First-principles data

r2SCAN gives rhombohedral AlInPSb(11-20) surface [No. 160] (10.5 Å thick) a calculated smallest direct gap of 1.014 eV.
HSE06@PBE predicts that a 2D sheet of monoclinic BiSbS3 [No. 8] (number of layers: 1) has a calculated smallest direct gap of 2.042 eV.
PBE+D3(BJ) predicts that the (110) surface of MgO [Fm-3m] (10.5 Å film) has a calculated smallest direct gap of 2.057 eV. Experiment gives bulk MgO (magnesia, Fm-3m) a band gap of 7.8 eV.
PBE predicts that rhombohedral HfSiC2 [No. 160] has a calculated smallest direct gap of 1.277 eV.